Simulation summary

According to DFT (r2SCAN), H interstitial in an amorphous In-Zn mixed oxide (In:Zn = 1:1 by moles of metal) (charge +1 (hydroxyl), O–In bond lengths 2.08, 2.32 and 2.39 Å, H to next O 1.52 Å) (remark: a learned potential made the glass; this method's wavenumbers just missed their lab check) has a harmonic O-H stretch wavenumber of 2737 cm-1, a O-H bond length of 1.013 Å and a Bader charge of H of 0.63 e. At the rev-vdW-DF2 level, the band of the O-H stretch of OH bonded to two Hf (2 modes per cell) at the reacting site after the step O-H* + O-HfCl3* → (O)2HfCl2* + HCl (earlier: HfCl4 binds at O-H and loses Cl as HCl; one surface proton had also moved) on hydroxylated (001) surface of monoclinic HfO2 with 7.6 bridging OH groups per nm² (cell covering 1.1 square nanometres) (remark: the product may have lower forms) shows a mean length of the stretching bonds of 0.971 Å. According to RPBE on rescaled r2SCAN geometries, an additional Ar atom in a-WSi2 (mean over sampled cells, zero-point vibrations neglected) (remark: not checked against measurements; a site's energy may be too low, if the glass itself settled; a cell of the glass isn't fully settled; a most stable site has a host atom moved to another place, and a lower one may have been missed; a learned potential made the glass) has a solution energy at the most stable site (per atom, from Ar gas) of 4.59 eV. According to DFT (r2SCAN), a Zn atom (bonded to 3 O; to 4 O without the defect; 2.48 Å from the defect) at an O vacancy holding one H (charge +1; as H on metal; the missing O was bonded to 1 In and 3 Zn; nearest metals Zn at 1.9 Å, Zn at 2.3 Å, Zn at 2.5 Å, In at 2.8 Å and Zn at 3.8 Å) in amorphous 2:1:2 indium-gallium-zinc oxide (remark: not checked against measurements; a learned potential made the glass; without the cell's charged background, about 0.2 eV higher per unit of positive charge; with the core hole its sign may differ) has an initial-state Zn 1s binding-energy shift (relative to its element's mean in the defect-free film) of 0.60 eV and an initial-state Zn 1s binding-energy shift (relative to the same atom without the defect) of 0.28 eV. At the DFT (r2SCAN) level, an In atom (bonded to 6 O; 3.91 Å from the defect) at interstitial H (charge -1; as H on metal; nearest metals Zn at 1.6 Å, In at 1.9 Å, Ga at 2.5 Å, Ga at 3.0 Å and Ga at 3.4 Å) in amorphous In-Ga-Zn oxide (In:Ga:Zn = 1:1:2) (remark: not checked against measurements; a learned potential made the glass; usually not the lowest form at this charge; includes a lasting rearrangement of the glass; without the cell's charged background, about 0.2 eV higher per unit of positive charge; with the core hole its sign may differ) shows an initial-state In 1s binding-energy shift (relative to its element's mean in the defect-free film) of -0.44 eV and an initial-state In 1s binding-energy shift (relative to the same atom without the defect) of -0.12 eV. According to hybrid DFT (HSE06), an Ag interstitial defect (Ag_i) in hexagonal gallium nitride (charge +2, spin 1/2, about Cs symmetry, nucleus: Ga with 4 N at 1.94 to 1.96 Å, 2.68 Å from the atom with the most spin) (remark: the isotropic part lacks core polarization) has a principal ⁶⁹Ga hyperfine value (smallest in size) of -21.4 MHz, a principal ⁶⁹Ga hyperfine value (middle in size) of -22.3 MHz and a principal ⁶⁹Ga hyperfine value (largest in size) of -22.5 MHz. In the lab, InP (F-43m) shows a defect level above the valence band of 0.56 eV (for Cr, donor, isolated substitutional, temperature-dependent Hall) and a defect level above the valence band of 0.61 eV (for Cr, donor, Cr4+/Cr3+, DLTS and DLOS). According to DD-r2SCAN, a Cr substitutional on In (CrIn) in zinc-blende indium phosphide (space group F-43m) (spin-polarized, total moment 2 μB at charge state +1 and 3 μB at charge state 0) (remark: may be a broken-symmetry spin state) has a transition level above valence band (+1/0) of 0.33 eV and a transition level below conduction band (+1/0) of 1.15 eV. At the RPBE//rev-vdW-DF2 level, *HN(CH3)2 → *N(CH3)2 + *H on the Al/Ru-terminated RuAl(110) facet (remark: not checked against measurements) shows a reaction energy (each species adsorbed separately) of 0.27 eV.